Computed values

cubic Ra2Sn intermetallic (space group Fm-3m), neutral Ra vacancy, 24-atom cell by DFT (r2SCAN) => average outward displacement of the defect's nearest neighbors 0.128 Å, maximum host-atom displacement 0.282 Å
orthorhombic SrAuAg intermetallic (space group Pnma), substitutional Ba on the Sr site, 1 in 8 by AM05 (remark: doubtful: it includes the strain energy of another functional's geometry) => substitution energy 0.13 eV
orthorhombic CaGe2O5, substitutional P on the O site (site 4 of 4), 1 in 20 by r²SCAN+rVV10 => net magnetic moment of the simulation cell (spin only) 1 Bohr magnetons, maximum atom-resolved spin moment 0.424 Bohr magnetons
Y2Pt2In3 (space group C2/m), (110) surface, 11.9 Å film by DFT (r2SCAN) => electronic DOS in a window of about ±0.2 eV centered on the Fermi energy 0.638 states/eV per atom
Nb6WIr (space group Amm2), Sn substituting for Nb (site 2 of 4), 4.17% Sn by hybrid DFT (HSE06) => electronic DOS in a window of about ±0.4 eV centered on the Fermi energy 0.493 states/eV per atom
orthorhombic BaSrBi2O5 (barium strontium bismuth oxide) (space group Pnma) by DFT (PBEsol) => electron effective mass m* 0.59 mₑ
(010)-oriented orthorhombic In2PdPt2Zr3Mg surface (space group Amm2), 6.5 Å film by hybrid DFT (HSE06) => workfunction 4.03 eV
tetragonal Mg5Rh4Pd intermetallic (space group P4/mmm), (110)-oriented surface, 8.8 Å film by hybrid DFT (HSE06) => calculated E_gap 0.00 eV
rhombohedral BeHgS2 (beryllium mercury sulfide) (space group R3m), neutral native Hg interstitial, 28-atom cell, from the pure elements by DFT (PBEsol) => defect formation energy 2.36 eV
InGaAs2 (indium gallium arsenide), (110) film, about 8 Å thick, with P for the outermost As by DFT-LDA => electron affinity 4.29 eV
In6Sn7 (space group R-3m), (0001) surface, 10.1 Å film by DFT (r2SCAN) (remark: doubtful: it includes the strain energy of another functional's geometry) => surface energy γ 0.37 J m-2
orthorhombic TaRh2 intermetallic (space group Cmcm) by hybrid DFT (HSE06) (remark: doubtful: it includes the strain energy of another functional's geometry) => ΔE_f -0.73 eV per atom